Computed values

B-doped Σ5 (310)[001] symmetric tilt grain boundary in fcc Ir, interstitial solute, N/A = 4.28 nm⁻² by r²SCAN -> shortest B–Ir interatomic distance 2.07 angstrom, net atomic charge of the B solute from Bader analysis 0.41 e, GB expansion along the plane normal, referenced to the clean GB 0.16 angstrom